Calculations on ZnO (P63mc) (wurtzite-type, sheared along [-1-123] on (11-22) with the remaining stresses relaxed to zero) with r²SCAN yield a Zn-O bond length (most elongated bond of this type) under a shear strain of 17.5% of 1.986 Å, a Zn-O bond length (most elongated bond of this type) under a shear strain of 21% of 1.993 Å, a Zn-O bond length (most elongated bond of this type) under a shear strain of 24.5% of 1.999 Å, a Zn-O bond length (most elongated bond of this type) under a shear strain of 26.2% of 2.003 Å and a Zn-O bond length (most elongated bond of this type) under a shear strain of 28% of 2.007 Å.